Simulation summary

orthorhombic AlPt5 (Cmmm); r²SCAN; color coordinate L*: 85; CIELAB red-green coordinate a*: -1; b* coordinate in CIELAB colour space: 2; CIELAB chroma: 2
orthorhombic Pt5Si3Sr (Cmcm); r²SCAN; volume-specific absorption cross-section σ_abs/V of a small sphere in H₂O (400–700 nm): 18 μm²/μm³; volume-specific absorption cross-section σ_abs/V of a small sphere in H₂O (700–1350 nm): 6.0 μm²/μm³
CeMn4S8 (R-3m); r²SCAN; centroid of the occupied S 3p PDOS (E_F = 0): -3.39 eV
Pb2MnUO6 (C2/m); r2SCAN+U; conduction-band effective mass: 12.00 m_0